First-principles data

1. molybdenum (space group Im-3m), ordered alloy with rhenium at a site fraction x = 1/16 on the molybdenum sublattice, neutral Mo$_{15}$Re supercell, space group Pm-3m, uniaxial tension along [100], transverse stresses relaxed: r²SCAN shortest Mo–Mo bond length at peak stress among bonds present in the unstrained crystal 2.78 Å, largest separation of initially neighboring molybdenum atoms at the highest stress reached 3.57 Å, shortest Mo–Re bond length at peak stress among bonds present in the unstrained crystal 2.77 Å, largest separation of initially neighbouring molybdenum and rhenium atoms at the highest stress reached 3.54 Å